Relaxed structures from a DFT study of Ge at the (10-12)[1-210] symmetric tilt grain boundary in hcp Ru

They can include metastable forms and reference structures, such as a clean host or a free molecule. Learned potentials proposed many of the starting structures, and made any amorphous part.

A slab (1 Ge and 127 Ru atoms), relaxed in r2SCAN with the first 24 atoms held:
128
Lattice="5.4082 6.3328 0 -5.4082 6.3328 0 0 0 37.48" pbc="T T F"
Ru -1.355 2.979 18.369
Ru 1.349 2.979 18.369
Ru -1.355 9.312 18.369
Ru 1.349 9.312 18.369
Ru -4.059 5.704 19.002
Ru -1.355 5.704 19.002
Ru 1.349 5.704 19.002
Ru 4.053 5.704 19.002
Ru -0.003 1.263 20.306
Ru -2.707 3.853 20.322
Ru -0.003 3.853 20.322
Ru 2.701 3.853 20.322
Ru -2.707 7.596 20.306
Ru -0.003 7.596 20.306
Ru 2.701 7.596 20.306
Ru -0.003 10.186 20.322
Ru -4.059 5.711 21.623
Ru -1.355 5.711 21.623
Ru 1.349 5.712 21.623
Ru 4.053 5.711 21.623
Ru -1.355 2.977 22.276
Ru 1.349 2.977 22.276
Ru -1.355 9.31 22.276
Ru 1.349 9.31 22.276
Ru -4.063 6.785 6.491
Ru -1.359 6.785 6.491
Ru 1.345 6.785 6.491
Ru 4.049 6.785 6.491
Ru -0.004 2.439 7.446
Ru -2.709 8.772 7.446
Ru -0.004 8.772 7.446
Ru 2.7 8.772 7.447
Ru -2.709 5.086 7.914
Ru -0.005 5.086 7.914
Ru 2.699 5.086 7.914
Ru -0.005 11.419 7.914
Ru -4.062 7.072 8.951
Ru -1.357 7.072 8.951
Ru 1.346 7.072 8.951
Ru 4.051 7.072 8.951
Ru -1.357 3.336 9.515
Ru 1.347 3.336 9.515
Ru -1.357 9.668 9.515
Ru 1.347 9.668 9.515
Ru -2.709 5.33 10.546
Ru -0.005 5.33 10.546
Ru 2.699 5.33 10.546
Ru -0.005 11.663 10.546
Ru -0.005 1.599 11.075
Ru -2.709 7.931 11.075
Ru -0.005 7.931 11.075
Ru 2.699 7.931 11.075
Ru -1.357 3.616 12.14
Ru 1.347 3.616 12.14
Ru -1.357 9.949 12.14
Ru 1.347 9.948 12.14
Ru -4.061 6.197 12.645
Ru -1.357 6.197 12.645
Ru 1.347 6.197 12.645
Ru 4.051 6.197 12.645
Ru -0.005 1.874 13.7
Ru -2.709 8.207 13.7
Ru -0.005 8.207 13.7
Ru 2.699 8.207 13.7
Ru -2.709 4.469 14.235
Ru -0.004 4.468 14.235
Ru 2.7 4.469 14.235
Ru -0.004 10.801 14.235
Ru -4.061 6.484 15.286
Ru -1.356 6.484 15.286
Ru 1.348 6.484 15.286
Ru 4.052 6.484 15.286
Ru -1.356 2.74 15.786
Ru 1.348 2.74 15.786
Ru -1.356 9.073 15.787
Ru 1.348 9.073 15.786
Ru -2.707 4.73 16.863
Ru -0.003 4.73 16.863
Ru 2.701 4.731 16.863
Ru -0.003 11.064 16.862
Ru -0.004 0.982 17.398
Ru -2.708 7.314 17.398
Ru -0.003 7.314 17.398
Ru 2.7 7.314 17.398
Ru -0.003 0.982 23.228
Ru -2.706 7.314 23.237
Ru -0.004 7.314 23.237
Ru 2.701 7.315 23.228
Ru -2.705 4.736 23.763
Ru -0.003 4.736 23.763
Ru 2.701 4.733 23.759
Ru -0.001 11.067 23.76
Ru -1.355 2.74 24.863
Ru 1.348 2.745 24.859
Ru -1.355 9.074 24.86
Ru 1.351 9.077 24.859
Ru -4.058 6.485 25.338
Ru -1.354 6.485 25.335
Ru 1.349 6.485 25.338
Ru 4.054 6.497 25.34
Ru -2.713 4.465 26.394
Ru 0.003 4.465 26.394
Ru 2.695 4.476 26.378
Ru 0.003 10.809 26.377
Ru -0.002 1.859 26.944
Ru 2.703 8.192 26.944
Ru -2.704 8.202 26.952
Ru -0.004 8.202 26.952
Ru -4.042 6.215 27.977
Ru -1.354 6.211 27.972
Ru 1.334 6.214 27.977
Ru 4.055 6.197 27.978
Ru -1.355 3.598 28.522
Ru 1.358 3.619 28.524
Ru -1.354 9.983 28.465
Ru 1.341 9.951 28.524
Ru -2.711 7.915 29.547
Ru 0.003 7.914 29.547
Ru 0.011 1.63 29.59
Ru 2.688 7.962 29.591
Ru -2.704 5.287 30.037
Ru -0.001 5.288 30.036
Ru 2.672 5.364 30.008
Ru 0.031 11.697 30.009
Ru -1.353 3.321 30.979
Ru 1.35 3.322 31.007
Ge -1.352 9.648 31.035
Ru 1.352 9.655 31.007

A slab (1 Ge and 127 Ru atoms), relaxed in r2SCAN with the first 24 atoms held:
128
Lattice="5.4082 6.3328 0 -5.4082 6.3328 0 0 0 37.48" pbc="T T F"
Ru -1.355 2.979 18.369
Ru 1.349 2.979 18.369
Ru -1.355 9.312 18.369
Ru 1.349 9.312 18.369
Ru -4.059 5.704 19.002
Ru -1.355 5.704 19.002
Ru 1.349 5.704 19.002
Ru 4.053 5.704 19.002
Ru -0.003 1.263 20.306
Ru -2.707 3.853 20.322
Ru -0.003 3.853 20.322
Ru 2.701 3.853 20.322
Ru -2.707 7.596 20.306
Ru -0.003 7.596 20.306
Ru 2.701 7.596 20.306
Ru -0.003 10.186 20.322
Ru -4.059 5.711 21.623
Ru -1.355 5.711 21.623
Ru 1.349 5.712 21.623
Ru 4.053 5.711 21.623
Ru -1.355 2.977 22.276
Ru 1.349 2.977 22.276
Ru -1.355 9.31 22.276
Ru 1.349 9.31 22.276
Ru -4.074 6.8 6.5
Ru -1.332 6.798 6.5
Ru 1.333 6.803 6.479
Ru 4.078 6.802 6.478
Ge -2.704 8.834 7.324
Ru -0.042 2.468 7.441
Ru 0.041 8.8 7.442
Ru 2.704 8.764 7.455
Ru -2.704 5.077 7.935
Ru -0.026 5.095 7.898
Ru 2.704 5.098 7.921
Ru 0.028 11.428 7.898
Ru 1.338 7.076 8.945
Ru 4.068 7.074 8.944
Ru -4.063 7.046 8.992
Ru -1.347 7.046 8.991
Ru -1.36 3.339 9.525
Ru 1.37 3.331 9.518
Ru -1.371 9.664 9.519
Ru 1.36 9.671 9.524
Ru -0.005 5.34 10.538
Ru 2.703 5.321 10.53
Ru 0.004 11.673 10.538
Ru -2.705 5.335 10.552
Ru -0.003 1.596 11.078
Ru -2.705 7.932 11.077
Ru 0 7.928 11.078
Ru 2.703 7.929 11.076
Ru -1.351 3.614 12.148
Ru 1.346 3.614 12.133
Ru -1.349 9.947 12.133
Ru 1.347 9.946 12.148
Ru 1.351 6.196 12.642
Ru 4.055 6.196 12.642
Ru -4.06 6.196 12.653
Ru -1.351 6.197 12.653
Ru -0.003 1.876 13.701
Ru -2.706 8.201 13.696
Ru -0.001 8.209 13.701
Ru 2.702 8.204 13.697
Ru -2.706 4.47 14.238
Ru 0.001 4.469 14.238
Ru 2.702 4.461 14.224
Ru -0.005 10.801 14.238
Ru -4.058 6.484 15.286
Ru -1.355 6.483 15.286
Ru 1.351 6.484 15.287
Ru 4.052 6.484 15.287
Ru -1.355 2.74 15.788
Ru 1.35 2.739 15.786
Ru -1.355 9.072 15.786
Ru 1.35 9.072 15.789
Ru -2.706 4.727 16.863
Ru -0.002 4.73 16.863
Ru 2.702 4.73 16.86
Ru -0.003 11.063 16.863
Ru -0.003 0.98 17.397
Ru -2.707 7.313 17.398
Ru -0.003 7.313 17.397
Ru 2.701 7.312 17.396
Ru -0.003 0.98 23.232
Ru -2.707 7.313 23.231
Ru -0.003 7.313 23.232
Ru 2.701 7.313 23.231
Ru -2.706 4.731 23.766
Ru -0.002 4.731 23.766
Ru 2.702 4.73 23.766
Ru -0.002 11.063 23.766
Ru -1.355 2.742 24.86
Ru 1.35 2.742 24.86
Ru -1.354 9.075 24.86
Ru 1.35 9.075 24.86
Ru -4.058 6.49 25.33
Ru -1.354 6.49 25.33
Ru 1.35 6.49 25.33
Ru 4.054 6.49 25.33
Ru -2.707 4.472 26.396
Ru -0.002 4.472 26.396
Ru 2.702 4.472 26.396
Ru -0.002 10.805 26.396
Ru -0.002 1.861 26.942
Ru -2.706 8.194 26.942
Ru -0.002 8.194 26.942
Ru 2.702 8.194 26.942
Ru -4.057 6.204 27.968
Ru -1.353 6.204 27.968
Ru 1.351 6.204 27.968
Ru 4.055 6.204 27.968
Ru -1.355 3.608 28.525
Ru 1.349 3.608 28.525
Ru -1.355 9.941 28.525
Ru 1.349 9.941 28.525
Ru -0.002 1.622 29.576
Ru -2.706 7.954 29.576
Ru -0.002 7.954 29.576
Ru 2.702 7.954 29.576
Ru -2.705 5.313 30.031
Ru -0.001 5.313 30.031
Ru 2.703 5.313 30.031
Ru -0.001 11.646 30.031
Ru -1.354 3.325 30.985
Ru 1.35 3.325 30.985
Ru -1.354 9.658 30.985
Ru 1.35 9.658 30.985

A slab (1 Ge and 128 Ru atoms), relaxed in r2SCAN with the first 24 atoms held:
129
Lattice="5.4082 6.3328 0 -5.4082 6.3328 0 0 0 37.48" pbc="T T F"
Ru -1.355 2.979 18.369
Ru 1.349 2.979 18.369
Ru -1.355 9.312 18.369
Ru 1.349 9.312 18.369
Ru -4.059 5.704 19.002
Ru -1.355 5.704 19.002
Ru 1.349 5.704 19.002
Ru 4.053 5.704 19.002
Ru -0.003 1.263 20.306
Ru -2.707 3.853 20.322
Ru -0.003 3.853 20.322
Ru 2.701 3.853 20.322
Ru -2.707 7.596 20.306
Ru -0.003 7.596 20.306
Ru 2.701 7.596 20.306
Ru -0.003 10.186 20.322
Ru -4.059 5.711 21.623
Ru -1.355 5.711 21.623
Ru 1.349 5.712 21.623
Ru 4.053 5.711 21.623
Ru -1.355 2.977 22.276
Ru 1.349 2.977 22.276
Ru -1.355 9.31 22.276
Ru 1.349 9.31 22.276
Ru -4.063 6.793 6.493
Ru -1.359 6.793 6.493
Ru 1.345 6.793 6.493
Ru 4.049 6.793 6.493
Ru -0.005 2.447 7.448
Ru -2.709 8.78 7.448
Ru -0.005 8.78 7.448
Ru 2.699 8.78 7.448
Ru -2.71 5.094 7.916
Ru -0.006 5.094 7.916
Ru 2.698 5.094 7.916
Ru -0.006 11.427 7.916
Ru -4.062 7.079 8.953
Ru -1.358 7.079 8.953
Ru 1.346 7.079 8.953
Ru 4.05 7.079 8.953
Ru -1.357 3.342 9.517
Ru 1.347 3.342 9.517
Ru -1.357 9.675 9.517
Ru 1.347 9.675 9.517
Ru -2.71 5.336 10.547
Ru -0.005 5.336 10.547
Ru 2.699 5.336 10.547
Ru -0.005 11.669 10.547
Ru -0.005 1.605 11.076
Ru -2.709 7.938 11.076
Ru -0.005 7.938 11.076
Ru 2.699 7.938 11.076
Ru -1.357 3.621 12.142
Ru 1.347 3.621 12.142
Ru -1.357 9.954 12.142
Ru 1.347 9.954 12.142
Ru -4.061 6.203 12.646
Ru -1.357 6.203 12.646
Ru 1.347 6.202 12.647
Ru 4.051 6.203 12.646
Ru -0.005 1.878 13.701
Ru -2.709 8.211 13.701
Ru -0.005 8.211 13.701
Ru 2.699 8.211 13.701
Ru -2.709 4.472 14.236
Ru -0.005 4.472 14.236
Ru 2.7 4.472 14.236
Ru -0.005 10.805 14.236
Ru -4.061 6.487 15.286
Ru -1.357 6.487 15.286
Ru 1.347 6.487 15.287
Ru 4.052 6.487 15.287
Ru -1.356 2.743 15.787
Ru 1.348 2.743 15.787
Ru -1.356 9.075 15.787
Ru 1.348 9.075 15.787
Ru -2.707 4.732 16.863
Ru -0.003 4.732 16.863
Ru 2.701 4.732 16.863
Ru -0.003 11.065 16.863
Ru -0.004 0.982 17.398
Ru -2.708 7.315 17.398
Ru -0.004 7.315 17.399
Ru 2.7 7.315 17.399
Ru -0.002 0.981 23.234
Ru -2.709 7.314 23.233
Ru -0.004 7.313 23.233
Ru 2.702 7.313 23.233
Ru -2.707 4.732 23.767
Ru -0.003 4.732 23.764
Ru 2.703 4.731 23.764
Ru -0.002 11.065 23.767
Ru -1.357 2.744 24.857
Ru 1.349 2.746 24.851
Ru -1.353 9.077 24.857
Ru 1.349 9.076 24.858
Ru -4.059 6.492 25.336
Ru -1.354 6.489 25.334
Ru 1.349 6.492 25.333
Ru 4.052 6.489 25.335
Ru -2.709 4.467 26.405
Ru 0.004 4.47 26.396
Ru 2.694 4.47 26.396
Ru -0.001 10.799 26.405
Ru -0.007 1.863 26.93
Ru -2.702 8.196 26.93
Ru 0 8.195 26.94
Ru 2.698 8.196 26.94
Ru -4.059 6.209 27.971
Ru -1.362 6.2 27.98
Ru 1.35 6.199 27.974
Ru 4.061 6.2 27.98
Ru -1.36 3.621 28.506
Ru 1.348 3.622 28.532
Ru -1.35 9.954 28.505
Ru 1.349 9.951 28.545
Ru -0.051 1.621 29.525
Ru -2.659 7.955 29.524
Ru -0.001 7.961 29.571
Ru 2.699 7.961 29.57
Ru 0.015 5.313 30.046
Ru 2.686 5.314 30.046
Ru -2.706 5.309 30.085
Ru -0.001 11.643 30.085
Ru -1.363 3.339 30.985
Ru 1.351 3.292 31.015
Ru 1.349 9.606 31.008
Ru -1.343 9.671 30.985
Ge -4.058 7.036 31.44
